Computed values

1. L21 SnPd2Tm, (2 1 1) slab: r2SCAN workfunction 3.76 eV
2. ScS in P63/mmc: anisotropic Eliashberg theory in r2SCAN anisotropic Eliashberg Tc (r2SCAN, with any spin-orbit correction) 0.0 K
3. ordered Hf0.5Ti0.5O2 in Pbcn: r2SCAN volume 11.3 A^3/atom
4. AlFe5S8 in F-43m, (5 1 1) slab, no spin: PBEsol specific surface energy 0.97 J/m²